Computed values

[DFT-HSE06] Al2V [I4/mmm] (remark: not the ground state): density of states within about 0.2 eV of the Fermi energy = 0.346 states/eV per atom, spin polarization near EF = -6.98 %, modulus of rigidity (Hill average) = 55.65 GPa, Hill Young's modulus EH = 144.8 GPa, elastic stiffness constant C11 = 180.0 GPa, elastic stiffness constant C12 = 117.5 GPa
[DFT-PBEsol] Ce2FeGe4 [Amm2]: density of states within about 0.2 eV of the Fermi energy = 1.456 states/eV per atom, spin polarization near EF = -20.71 %, maximum site-projected spin moment = 0.918 μB
[DFT (LDA)] Ge4NiZr [P4/mmm]: density of states within about 0.2 eV of the Fermi energy = 0.454 states/eV per atom
[DFT (LDA)] NZr6 [P-31m], -0.5% [11-20] uniaxial strain: density of states within about 0.2 eV of the Fermi energy = 0.949 states/eV per atom
[rVV10] Ti2Br5Cl [Amm2], on the lattice of Zr2Br5Cl (remark: doubtful: two programs disagree under rVV10): density of states within about 0.2 eV of the Fermi energy = 1.146 states/eV per atom, spin polarization near EF = 63.48 %, maximum site-projected spin moment = 0.180 μB
[DFT-HSE06] CSn7 [Pmm2]: density of states within about 0.2 eV of the Fermi energy = 0.080 states/eV per atom
[PBEsol+SOC] Ba3YZn4 [P4/mmm]: density of states within about 0.2 eV of the Fermi energy = 0.777 states/eV per atom
[DFT-HSE06] GeHfTi [P4/nmm]: density of states within about 0.2 eV of the Fermi energy = 0.534 states/eV per atom
[DFT-r2SCAN] Ta4Mo3 [I4mm]: density of states within about 0.2 eV of the Fermi energy = 0.815 states/eV per atom, energy per atom referenced to the C2/m structure = 44.14 meV atom⁻¹
[DFT-HSE06] CoFe6W [Fmmm] (remark: doubtful: it relaxed to a cell whose proportions differ from the given one's by over 8%): density of states within about 0.2 eV of the Fermi energy = 0.382 states/eV per atom, spin polarization near EF = -30.28 %, maximum site-projected spin moment = 3.173 μB
[mBEEF] AlCN2Ti4 [P-6m2]: density of states within about 0.2 eV of the Fermi energy = 0.392 states/eV per atom
[MS-B86bl] FMoTe2 [R-3m]: density of states within about 0.2 eV of the Fermi energy = 0.577 states/eV per atom, ⟨vF⟩ = 3.844 10⁵ m/s
[DFT (LDA)] AgTi2 [I4/mmm], -1.5% [001] uniaxial strain: density of states within about 0.2 eV of the Fermi energy = 0.685 states/eV per atom, ⟨vF⟩ = 3.285 10⁵ m/s
[PBEsol+SOC] Al4LuNb2 [I4/mmm]: density of states within about 0.2 eV of the Fermi energy = 0.499 states/eV per atom
[DFT-r2SCAN] CaFe4LaSi4 [P4/mmm]: density of states within about 0.2 eV of the Fermi energy = 0.722 states/eV per atom, modulus of rigidity (Hill average) = 74.48 GPa, Hill Young's modulus EH = 181.9 GPa, elastic stiffness constant C11 = 245.7 GPa, elastic stiffness constant C12 = 67.43 GPa, elastic stiffness constant C13 = 65.35 GPa
[DFT-PBEsol] CoPd4Ni2Cu [P4mm], -1% biaxial strain in the (001) plane: density of states within about 0.2 eV of the Fermi energy = 1.201 states/eV per atom, spin polarization near EF = -67.09 %, maximum site-projected spin moment = 1.966 μB, ΔE vs. the undeformed cell = 1.735 meV atom⁻¹, average in-plane stress (σxx + σyy)/2 (tensile > 0) = -2.182 GPa
[DFT-PBEsol] Hg3N4W [I-42m], +1% [001] uniaxial strain: density of states within about 0.2 eV of the Fermi energy = 0.152 states/eV per atom, ΔE vs. the undeformed cell = 0.252 meV atom⁻¹, tension-positive uniaxial stress = 0.580 GPa
[SOGGA11] D019 InTi3 [P63/mmc], (0001)-plane biaxial strain: +0.5%: density of states within about 0.2 eV of the Fermi energy = 1.067 states/eV per atom, ΔE vs. the undeformed cell = 0.172 meV atom⁻¹, average in-plane stress (σxx + σyy)/2 (tensile > 0) = 0.941 GPa
[DFT (LDA)] STa [I41md]: density of states within about 0.2 eV of the Fermi energy = 0.497 states/eV per atom, ⟨vF⟩ = 5.103 10⁵ m/s
[DFT-r2SCAN] Au2Nb5 [I4/mmm]: density of states within about 0.2 eV of the Fermi energy = 0.914 states/eV per atom
[DFT-PBEsol] FeGaSnZr6 [P-6], (0001)-plane biaxial strain: -2%: density of states within about 0.2 eV of the Fermi energy = 1.190 states/eV per atom, ΔE vs. the undeformed cell = 7.517 meV atom⁻¹, average in-plane stress (σxx + σyy)/2 (tensile > 0) = -2.610 GPa
[HISS] Hf6ScGaN [P3m1]: density of states within about 0.2 eV of the Fermi energy = 0.529 states/eV per atom
[DFT-PBEsol] GaMg4Sn5 [P4/mmm]: density of states within about 0.2 eV of the Fermi energy = 0.423 states/eV per atom
[EV93] BeCuSe2 [I-42d], -1% [110] uniaxial strain: density of states within about 0.2 eV of the Fermi energy = 0.700 states/eV per atom
[DFT (LDA)] CaIrO3 [P6322], +1.5% equibiaxial strain in (0001), other strain components zero: density of states within about 0.2 eV of the Fermi energy = 0.564 states/eV per atom
[DFT-PBEsol] VRuCrPt [Pmmm]: density of states within about 0.2 eV of the Fermi energy = 0.970 states/eV per atom, ⟨vF⟩ = 4.057 10⁵ m/s
[DFT-HSE06] NiGe2 [C2/m]: density of states within about 0.2 eV of the Fermi energy = 0.252 states/eV per atom
[v2-sregTM] ZrV2C [Cmcm], +2.4% biaxial strain in the (010) plane, other dimensions held: density of states within about 0.2 eV of the Fermi energy = 0.776 states/eV per atom
[DFT-r2SCAN] Mn [P63/mmc], under an applied pressure of 10 GPa: density of states within about 0.2 eV of the Fermi energy = 1.194 states/eV per atom
[DFT-r2SCAN] Mo2Se2TaTe4 [P3m1]: density of states within about 0.2 eV of the Fermi energy = 0.448 states/eV per atom
[DFT-r2SCAN] KNp2Te6 [Immm], (001)-plane biaxial strain: +3%: density of states within about 0.2 eV of the Fermi energy = 0.492 states/eV per atom, spin polarization near EF = 99.85 %, maximum site-projected spin moment = 3.608 μB, ΔE vs. the undeformed cell = 10.27 meV atom⁻¹, average in-plane stress (σxx + σyy)/2 (tensile > 0) = 1.518 GPa
[r²SCAN+SOC] Co2MgTa [Fm-3m]: density of states within about 0.2 eV of the Fermi energy = 0.357 states/eV per atom, maximum site-projected spin moment = 0.851 μB, maximum absolute local orbital moment = 0.031 μB